A free-standing 1.87 nm thick (01-11) film of Ta2N (P-3m1) (24 atomic layers, both faces Ta-terminated and cut 0.18 Å above the next N layer, 300 K, current along [11-2-3]) was studied in RPBE on rescaled r2SCAN geometries (remark: not checked against measurements), where its ballistic-limit G/W (chemical potential shift Δμ = -0.2 eV) equals 10.5 G₀/nm, its ballistic-limit G/W (chemical potential shift Δμ = -0.1 eV) equals 12.0 G₀/nm, its ballistic-limit G/W (chemical potential shift Δμ = +0.1 eV) equals 15.3 G₀/nm and its ballistic-limit G/W (chemical potential shift Δμ = +0.2 eV) equals 16.0 G₀/nm.
A free-standing (110) nanofilm (thickness 0.48 nm) of Al1 Sc1 (No. 221) (2-atomic-layer film with current flowing along [1-10] at 300 K) was studied in RPBE on rescaled r2SCAN geometries (remark: not checked against measurements), where its width-normalised Sharvin conductance GSh/W equals 4.66 G₀/nm, its ballistic electrical conductance divided by cross-section area equals 0.749 ×10¹⁵ S/m², its area-normalized ballistic conductance relative to bulk equals 1.93 and its electrical conductivity normalized to the bulk value for the same constant relaxation time equals 1.68.
A free-standing 1.19 nm thick (0001) film of Co (P63/mmc) (6 atomic layers, with 9.6 O atoms/nm² adsorbed in an ordered layer on the top face, 300 K, current along [11-20]) was studied in DFT-PBEsol (remark: not checked against measurements), where its ballistic-limit G/W (chemical potential shift Δμ = -0.2 eV) equals 12.9 G₀/nm, its ballistic-limit G/W (chemical potential shift Δμ = -0.1 eV) equals 13.5 G₀/nm, its ballistic-limit G/W (chemical potential shift Δμ = +0.1 eV) equals 14.0 G₀/nm and its ballistic-limit G/W (chemical potential shift Δμ = +0.2 eV) equals 14.1 G₀/nm.
Within PBEsol + non-self-consistent spin-orbit coupling on rescaled r2SCAN geometries, a free-standing (110) nanofilm (thickness 3.95 nm) of iridium (No. 225) (29-atomic-layer film with current flowing along [001] at 300 K) (remark: not checked against measurements; a lower magnetic state may have been missed) is found to have a ballistic-limit G/W (chemical potential shift Δμ = -0.2 eV) of 51.9 G₀/nm, a ballistic-limit G/W (chemical potential shift Δμ = -0.1 eV) of 53.7 G₀/nm, a ballistic-limit G/W (chemical potential shift Δμ = +0.1 eV) of 57.0 G₀/nm and a ballistic-limit G/W (chemical potential shift Δμ = +0.2 eV) of 58.0 G₀/nm.